Calculated properties

With PET-OMAD-S (machine-learned potential), we obtain for ZrZn<sub>2</sub>Ga [I4/mmm] a bulk modulus K of 93 GPa.
With GGA-PBEsol, we obtain for HfZr<sub>3</sub>N [Pm-3m] a bulk modulus K of 147 GPa.
With GGA-PBEsol, we obtain for LaGaF6 [R-3] a bulk modulus K of 5 GPa.
With GGA-PBEsol, we obtain for TiAuNiAl [F-43m] a bulk modulus K of 168 GPa.
Calculations on TiMoPtAl<sub>3</sub> [Amm2] with GGA-PBEsol yield a bulk modulus K of 166 GPa.
With HISS, we obtain for BeSiP2 [Pna21] a bulk modulus K of 106 GPa.
Calculations on HfAuAl [P-62m] with PET-OMat-S (machine-learned potential) yield a bulk modulus K of 132 GPa.
Calculations on BaPtCu<sub>4</sub> [P-6m2] with GGA-PBEsol yield a bulk modulus K of 104 GPa.
Calculations on Sc<sub>2</sub>CuRh<sub>3</sub>Si<sub>4</sub> [C222] with PET-OMat-S (machine-learned potential) yield a bulk modulus K of 149 GPa.
With PET-OMat-S (machine-learned potential), we obtain for TaTiPd<sub>4</sub>Zn<sub>2</sub> [Cmmm] a bulk modulus K of 181 GPa.
Calculations on KRuO<sub>3</sub> [P2<sub>1</sub>/m] with MACE-MPA-0 (machine-learned potential) yield a bulk modulus K of 52 GPa.
With r²SCAN, we obtain for LaY<sub>3</sub>P<sub>4</sub> [Pm-3m] a bulk modulus K of 85 GPa.